DFT results

Task: estimate the transition-state theory on ωB97M-V//r2SCAN+rVV10 result for the reaction [C5H7O2]* + Hf(NEtMe)4 → NEtMe* + [C5H7O2]Hf(NEtMe)3* (Hf(NEtMe)4 = tetrakis(ethylmethylamido)hafnium) at a full inhibitor layer of acetylacetone (enol) (bound by Hacac + OH* → C5H7O2* + H2O; 3.3 per nm²), less one molecule per cell, on a-HfO$_2$ (6.7 OH/nm²) (1.19 nm² periodic slab, gas held at 10 Pa) (remark: not checked against measurements; crowded by its periodic images; from a constrained structure, not a true saddle; one patch of a glass that a learned potential made; other bonds change too; the product can fall back, so it assumes a further step that takes 1 s; with estimated vibrations).
Answer: log10 of the net rate per site in s⁻¹, ignoring competing reactions (150 °C) -24.0, log10 of the net rate per site in s⁻¹, ignoring competing reactions (250 °C) -21.1 and log10 of the net rate per site in s⁻¹, ignoring competing reactions (350 °C) -19.8

Q: What does one-shot HSE06 on r2SCAN+rVV10 orbitals and geometries give for a free-standing (010) film of 3 cation layers cut from monoclinic (P21/c) ZrO2 (bare) (remark: not checked against measurements; it may have no barrier to the lower form; only metastable)?
A: The surface energy (mean of both faces) is 1.93 J/m² and the energy relative to the bulk monoclinic (P21/c) phase is 1074.2 meV per cation.

Task: estimate the HSE06 result for the point defect Cu$_{\mathrm{Si}}$ in zincblende SiGe (an ordered alloy, charge 0, spin 1/2, about Cs symmetry, nucleus: Ge with 1 Cu at 2.39 Å and 3 Si at 2.39 to 2.40 Å, with the most spin) (remark: not the lowest state that a search found; not HSE06's ground state; probably depends on the cell's size; a mean over unlike nuclei or directions; sensitive to the k-mesh).
Answer: net spin on the atom (in its Voronoi cell) 0.219 electrons, net s spin on the atom (in its PAW sphere) 0.020 electrons and net p spin on the atom (in its PAW sphere) 0.122 electrons

Q: What does PBEsol on r2SCAN+rVV10 geometries give for a shorted capacitor of polar (Pca21) Hf0.5Zr0.5O2 (001) between Mo(110) electrodes (8 cation planes thick, ordered alloy, bcc Mo strained to fit the film, abrupt single-domain model, polarization counted from cubic fluorite, with Ta in place of all the outermost cations and 1/2 O added for each outermost cation at its top interface, polarized away from the top interface) (remark: not checked against measurements)?
A: The shift of the top interface's electron barrier from the stoichiometric interface's is 0.36 eV.